First-principles data

Within HISS, the Pt$_{Si}$–Na$_{i}$ complex in c-Si (net magnetization 0 μB (q = +1), 1 μB (q = 0)) (remark: the spin is unsure; the carrier changes its orbital on the way; from an extrapolated curve; such barriers missed their lab check, and real ones can be far lower) is found to have a classical capture barrier from the configuration-coordinate curves (electron capture at charge +1) of 0.85 eV.
interstitial F at the coincidence interface of C54 TiSi2(001) with Ta-terminated WC-type TaN(0001) (solute density one per 1.38 nm², 7:19 coincidence cell, 4.2° rotation, TaN strained by -1.2% and -1.8%, cell setting with a shortest and c longest) was studied in r2SCAN meta-GGA (remark: not checked against measurements; an idealized interface, with no sites tried inside the TaN; the host has moments that may be an artifact; the conductor would break within itself first), where its free-surface segregation energy from an interstitial site in bulk TiSi2 (negative if bound) (solute on the TaN fracture surface) equals -4.94 eV.
the reaction SiO* → O* + Si* on Si-terminated Mo5Si3(110) was studied in RPBE//rev-vdW-DF2 (remark: not checked against measurements), where its reaction energy (each species adsorbed separately) equals -0.26 eV.
Within HSE06 ΔSCF on r2SCAN+rVV10 geometries, an I atom (in a molecule with no bond to the surface; accepting 2 H bonds from O) of intact adsorbed SiH2I2 on amorphous Al$_2$O$_3$ with 7.2 OH groups/nm² (at a coverage of 0.90/nm²) (remark: its lab check passed, but had no case like this; one small patch, and a learned potential made the glass; the surface is metastable, as it has a lower form; partly dissociated, with a bond stretched by over 18%; a bond of the surface opens) is found to have a core-level I 3d5/2 binding energy (from the vacuum level of the adsorbate-free surface, calibrated to one measured line) of 623.66 eV.